First-principles data

V3Cr2Ni intermetallic (P4/mmm, no. 123) | r²SCAN + SOC | orbital magnetic moment of nickel with spins along c: 0.018 μ_B | orbital magnetic moment of chromium with spins along the a axis: -0.005 μ_B | orbital magnetic moment of nickel with spins along the a axis: 0.017 μ_B
mercury manganese fluoride Hg2MnF8 (C2/m, no. 12) | r²SCAN + SOC | Mn orbital moment for magnetization along [0.12 0 1]: -0.023 μ_B
Mo3Fe8Ir (P3m1) | r²SCAN + SOC | orbital magnetic moment of iridium with spins along c: 0.092 μ_B | orbital magnetic moment of iridium with spins along the a axis: 0.108 μ_B
Hf2TaFe intermetallic (P4/mmm, no. 123) | r²SCAN + SOC | orbital magnetic moment of hafnium with spins along c: -0.020 μ_B | orbital magnetic moment of tantalum with spins along c: -0.020 μ_B | orbital magnetic moment of hafnium with spins along the a axis: -0.023 μ_B | orbital magnetic moment of tantalum with spins along the a axis: -0.012 μ_B | orbital magnetic moment of iron with spins along the a axis: 0.026 μ_B
francium potassium manganese fluoride Fr2KMn2F7 (I4/mmm, no. 139) | r²SCAN + SOC | orbital magnetic moment of manganese with spins along c: 0.002 μ_B | Mn orbital moment for magnetization along [1 −1 0]: 0.002 μ_B
niobium manganese boride NbMnB4 (P6/mmm, no. 191) | r²SCAN + SOC | orbital magnetic moment of manganese with spins along c: 0.013 μ_B | orbital magnetic moment of manganese with spins along the a axis: 0.001 μ_B
HfMn4Pt15 intermetallic (P4/mmm, no. 123) | r²SCAN + SOC | orbital magnetic moment of hafnium with spins along c: 0.006 μ_B | Hf orbital moment for magnetization along [110]: 0.008 μ_B
MnAu5Zn4 (P4/mmm) | r²SCAN + SOC | orbital magnetic moment of manganese with spins along c: 0.002 μ_B | orbital magnetic moment of manganese with spins along the a axis: -0.007 μ_B
Ni2RuRh2 (P-3m1) | r²SCAN + SOC | orbital magnetic moment of rhodium with spins along c: 0.015 μ_B | orbital magnetic moment of rhodium with spins along the a axis: 0.019 μ_B
MnPd5Al (P4/mmm) | r²SCAN + SOC | orbital magnetic moment of manganese with spins along c: 0.017 μ_B | orbital magnetic moment of manganese with spins along the a axis: 0.016 μ_B
barium manganese bromide BaMnBr4 (I41/amd, no. 141) | r²SCAN + SOC | orbital magnetic moment of manganese with spins along c: 0.010 μ_B | orbital magnetic moment of manganese with spins along the a axis: 0.014 μ_B
RhPdPt4 intermetallic (Fddd, no. 70) | r²SCAN + SOC | orbital magnetic moment of rhodium with spins along c: 0.033 μ_B | orbital magnetic moment of palladium with spins along c: 0.005 μ_B | orbital magnetic moment of rhodium with spins along the a axis: 0.008 μ_B | orbital magnetic moment of palladium with spins along the a axis: -0.029 μ_B
magnesium cobalt chromium sulfide Mg2CoCr3S8 (R-3m, no. 166) | r²SCAN + SOC | orbital magnetic moment of chromium with spins along c: -0.016 μ_B | orbital magnetic moment of chromium with spins along the a axis: -0.017 μ_B
iron palladium phosphide Fe2PdP (Cmcm, no. 63) | r²SCAN + SOC | Fe orbital moment for magnetization along [1 −3 0]: 0.053 μ_B | Pd orbital moment for magnetization along [1 −3 0]: 0.003 μ_B | orbital magnetic moment of iron with spins along c: 0.041 μ_B
chromium manganese phosphide CrMn6P4 (P-6m2, no. 187) | r²SCAN + SOC | orbital magnetic moment of chromium with spins along c: 0.001 μ_B | orbital magnetic moment of chromium with spins along the a axis: -0.014 μ_B
CaFeO2I (C2/m) | r²SCAN + SOC | Fe orbital moment for magnetization along [0.63 1 −0.40]: 0.018 μ_B | Fe orbital moment for magnetization along [−0.12 1 0.12]: 0.017 μ_B